Simulation summary

optPBE-vdW run on Mn2Pt3Ni5 (P4/mmm) (remark: doubtful: it includes the strain energy of another functional's geometry) finished: formation energy per atom = 0.0 eV per atom
PET-OMat-S (machine-learned potential) run on TiCuB (R3m) finished: formation energy per atom = -0.5 eV per atom
PBEsol run on BaVNiP2 (I-4m2), +2% (001) biaxial strain, out-of-plane dimension fixed finished: mean density of states in a window of roughly ±0.2 eV centred on E_F = 0.400 states/eV per atom, near-E_F spin polarization = 55.33 %, largest local spin magnetic moment μ_spin = 0.987 μB, magnetocrystalline anisotropy energy (MAE, easy axis positive) = 0.005 meV/atom, MAE per unit volume (positive for easy-axis anisotropy) = 0.040 MJ/m³, orbital magnetic moment μ_L of the most magnetic species = -0.005 μB
r2SCAN+rVV10 run on MnSe (P-3m1), biaxially strained by +2% in the (0001) plane finished: largest local spin magnetic moment μ_spin = 4.323 μB, median optical transition energy E_med = 5.211 eV, strain energy per atom = 6.401 meV/atom, direction-averaged in-plane stress σ_ip (positive for tension) = 1.875 GPa
PBEsol run on Mn2Ru5RhGa4 (Cm), +3% (010) biaxial strain, out-of-plane dimension fixed (remark: not the ground state) finished: average nearest-neighbor distance ⟨d_NN⟩ = 2.583 Å, min. Ru–1NN distance = 2.561 Å, maximum distance from Ru to its first-shell neighbors = 3.097 Å
r2SCAN+SOC run on NbPdSi (Pnma), -2.4% biaxial strain in the (010) plane (remark: doubtful: the average over energy may be far from the value at the Fermi level itself, and can even change the other way) finished: mean density of states in a window of roughly ±0.4 eV centred on E_F = 0.528 states/eV per atom
r²SCAN run on Co4AgPd (P4/mmm) finished: magnetic moment = 1.3 μ_B/atom
r²SCAN run on ordered Ga0.4Al0.6P (R3m), ε_[11-20] = +2.4%, uniaxial finished: cell volume per atom = 21 Å³/atom